α-quartz SiO2(10-10) with 7.6 vicinal silanols per nm², etch step (*O)2SiF2 + HF(g) + HF(g) → (*O)SiF3 + *OH + HF(g) (HF breaking the Si-O back bond, with a second HF as the proton's relay; once the site has reacted with 1 HF), 1.31 nm² cell | transition-state theory on r2SCAN+rVV10 (remark: this method missed its lab check on barriers; a higher saddle may lie on the way) | log10 of the rate constant in s⁻¹ for reaction from the adsorbed state at 25 °C: -14.7 | log10 of the rate constant in s⁻¹ for reaction from the adsorbed state at 250 °C: -3.8 | log10 of the rate constant in s⁻¹ for reaction from the adsorbed state at 600 °C: 1.9
Cl-saturated Si(001)-(2×1) surface, reaction P(SiH3)3(g) + Cl* → P(SiH3)2* + SiH3Cl(g) (exchange with a surface group; the two bonds swap partners) at a surface Si atom, lateral cell size 2.36 nm² | transition-state theory on HSE06-D3(BJ)//r2SCAN+rVV10 with a ωB97M-V cluster correction (remark: not checked against measurements) | log10 of the rate constant (s⁻¹) for reaction from the adsorbed state at 800 °C: 3.0 | log10 of the rate constant (s⁻¹) for reaction from the adsorbed state at 1000 °C: 4.0
otherwise H-terminated Ge(111), reaction F* + H* → HF(g) (recombinative desorption) at two neighbouring top atoms (Ge-F and Ge-H), lateral cell area of 1.25 nm² | transition-state theory on RPBE//r2SCAN+rVV10 (remark: r2SCAN+rVV10 missed its lab check on barriers) | lg(k/s⁻¹) at 300 °C: -0.9 | lg(k/s⁻¹) at 400 °C: 1.2 | lg(k/s⁻¹) at 500 °C: 2.7